DFT results

An O atom (in HO2; bonded to H and O, and to La of the surface; donating an H bond to O) of the adsorbed product of the step OH* + H2O2 → OOH* + H2O on hydroxyl-terminated hexagonal La2O3(0001) with a surface OH density of 10.0 nm⁻² (coverage 0.83 per nm²) was studied in r2SCAN on r2SCAN+rVV10 geometries (remark: one of several forms of this termination; the surface is metastable, as it has a lower form; the product may have lower forms), where its ground-state q_Bader(O) equals -0.75 e.
Within r2SCAN on r2SCAN+rVV10 geometries, a surface O atom (bonded to 2 Hf, and to N of the adsorbate; 0.3 Å below the adsorbate-free surface's top heavy atom) beside intact adsorbed N2O on pristine monoclinic HfO2(001) (coverage 0.95 per nm²) (remark: the surface is metastable, as it has a lower form) is found to have a ground-state q_Bader(O) of -0.82 e and a final-state Bader charge of O, including the core-hole charge of -0.50 e.
Within DFT (r2SCAN), Zr_Ga–Be_Ga in monoclinic gallium(III) oxide (charge 0, on the Ga site with 4 O at 1.84 to 1.87 Å and the Ga site with 6 O at 1.94 to 2.08 Å) is found to have a Bader charge of one O atom 2.9 Å from the defect center of -1.41 e, a Bader charge of one O atom 3.1 Å from the defect center of -1.33 e, a Bader charge of one O atom 3.2 Å from the defect center of -1.34 e, a Bader charge of one O atom 3.8 Å from the defect center of -1.33 e, a Ga Bader charge (mean of 2 atoms, 3.9 Å from defect centre) of 1.91 e and a Bader charge of one Ga atom 4.1 Å from the defect center of 1.99 e.
Within r2SCAN on r2SCAN+rVV10 geometries, an O atom (in C4H12NO3Si; bonded to 2 O) of the adsorbed product of the step O-SiMe2(NMe2)* + O3 → O-SiMe(NMe2)(OOOMe)* (earlier: SiMe2(NMe2)2 binds at O-H and loses NMe2 as HNMe2) on hydroxylated α-cristobalite SiO2(101) (single silanols, 4.9 OH/nm²) (coverage 0.61 per nm²) (remark: the product may have lower forms; less sure, as electrons probably drifted into a level that the hole pulls down) is found to have a final-state Bader charge of O, including the core-hole charge of 0.00 e and a Bader electrons gained by the adsorbate upon core-hole creation (overestimates the charge transfer) of 0.10.